With rev-vdW-DF2, we obtain for AlH2(dmap) adsorbed on Al/Cu-terminated θ-CuAl2(101) (dmap: 1-dimethylamino-2-propoxide) (remark: a bond is so stretched that an adsorbate may be little more than its pieces) a shortest Al–Cu bond length between adsorbate and surface of 2.37 Å, a shortest Al(adsorbate)–Al(surface) bond length of 2.83 Å, a shortest O–Al bond length between adsorbate and surface of 1.90 Å, a shortest H–Cu bond length between adsorbate and surface of 1.71 Å, a shortest H–Al bond length between adsorbate and surface of 1.88 Å and a d_max(C-C) within the adsorbate of 1.53 Å.